Q: What does DFT (r2SCAN) give for NbV3C4 (Pmm2)?
A: The lowest optical phonon at the zone centre (negative if imaginary) is 127.5 cm⁻¹.

Q: What does hybrid DFT (HSE06) give for Li2Mg2InGaO6 (C2)?
A: The highest zone-centre vibration of the computed cell is 625.9 cm⁻¹ and the energy of mixing from LiMgInO3 and LiMgGaO3 in the Imm2 structure is 9.804 meV/atom.

Q: What does DFT (r2SCAN) give for GaAl₂Sb₃ (C222)?
A: The volume is 29 Å³ per atom.

Task: estimate the DFT (PBEsol) result for AgCd2InSe4 (Cm) (remark: without LO-TO splitting).
Answer: highest zone-center phonon 212 cm⁻¹

Q: What does hybrid DFT (HSE06) give for YZnGa (P6₃mc)?
A: The density of states within about 0.2 eV of the Fermi level is 0.110 states/eV per atom, the shear modulus (Hill average) is 64.59 GPa, the Young's modulus (Hill average) is 151.4 GPa, the elastic constant C11 is 165.8 GPa, the elastic constant C12 is 43.94 GPa and the elastic constant C13 is 38.52 GPa.

Q: What does DFT (PBEsol) give for Zr3Ru2NiGa3 (P-62m)?
A: The elastic constant C33 is 206.6 GPa, the elastic constant C44 is 91.64 GPa, the Poisson's ratio (Hill average) is 0.320, the longitudinal speed of sound in a polycrystal is 5.465 km/s, the transverse speed of sound in a polycrystal is 2.812 km/s and the elastic Debye temperature is 371.3 K.

Task: estimate the OFR2 result for FeNi2HgN (P4/mmm) (on the lattice of FeNi2ZnN).
Answer: calculated band gap 0.0 eV

Q: What does TM give for TaNb₂Mn (Immm)?
A: The formation energy is -0.1 eV per atom.

Q: What does hybrid DFT (HSE06) give for Sn2Ge5C (R3m)?
A: The density of states within about 0.2 eV of the Fermi level is 0.197 states/eV per atom.

Q: What does AM05 give for Cu₄Sn (I4/m) (+1.6% (001) biaxial strain) (remark: doubtful)?
A: The energy relative to the unstrained cell is 1.703 meV/atom.

Q: What does BEEF-vdW give for ScZn₂ (Fd3̄m)?
A: The formation energy is -0.3 eV per atom.

Q: What does DD-r²SCANH give for YSbO₂F₂ (P4̄m2)?
A: The onset of strong absorption (10 per μm) is 4.734 eV, the reflectance at 589 nm is 12.71 %, the refractive index at 589 nm is 2.108, the extinction coefficient at 589 nm is 0.000, the refractive index at 193 nm is 1.808 and the extinction coefficient at 193 nm is 0.789.

Task: estimate the DFT (r2SCAN) result for CeCuOSe (P4/nmm).
Answer: volume 18 Å³ per atom

When Mg2GeO4 (spinel, Fd-3m) is measured, the optical gap is 5.1 eV (film, spectroscopic ellipsometry).
Q: What does SCAN0 give for Mg₂GeO₄ (Imma) (P = 8 GPa)?
A: The calculated smallest direct gap is 6.181 eV.

Q: What does DFT (PBEsol) give for VBiO5 (C2/c)?
A: The volume is 16 Å³ per atom.

Q: What does MS0 give for Zr₃Te (P4/mmm)?
A: The density of states within about 0.2 eV of the Fermi level is 1.210 states/eV per atom.